| crystal | symmetry | system | method | remark | result |
|---|---|---|---|---|---|
| α-quartz SiO2 | P3221 | P on Si's site next to S on O's site, charge +1 | r²SCAN | - | net atomic charge from Bader analysis for one Si atom 3.3 Å from the center of the defect 3.23 e; net atomic charge from Bader analysis for one O atom 3.4 Å from the center of the defect -1.61 e; net atomic charge from Bader analysis for one O atom 3.5 Å from the center of the defect -1.61 e; average net Bader charge of 2 oxygen atoms at a distance of 3.6 Å from the defect centre -1.62 e; net atomic charge from Bader analysis for one Si atom 3.6 Å from the center of the defect 3.23 e; average net Bader charge of 2 oxygen atoms at a distance of 3.8 Å from the defect centre -1.62 e |
| bare (0001) face of beta-Si3N4 | - | surface Si atom (bonded to 3 N, and to C of the adsorbate; 0.2 Å below the adsorbate-free surface's top heavy atom) beside intact adsorbed InMe3, adsorbed at an areal density of 0.67/nm² | r2SCAN on r2SCAN+rVV10 geometries | the surface is metastable, as it has a lower form; partly dissociated, with a bond stretched by over 18%; at best metastable, as a reacted form is lower | atoms-in-molecules (AIM) charge on Si in the ground state 2.99 e; QTAIM charge of Si in the presence of the core hole, including the hole's charge 2.71 e |
| clean Si(100)-p(2×2) with buckled dimers | - | surface Si atom (bonded to 3 Si, and to C of the adsorbate; 0.4 Å below the adsorbate-free surface's top heavy atom; one of 2 alike) beside intact adsorbed CH2, adsorbed at an areal density of 0.85/nm² | r2SCAN on r2SCAN+rVV10 geometries | - | atoms-in-molecules (AIM) charge on Si in the ground state 0.46 e; QTAIM charge of Si in the presence of the core hole, including the hole's charge -0.66 e; CLS_max − CLS_min for Si 2p3/2 over like atoms (initial state) 0.22 eV |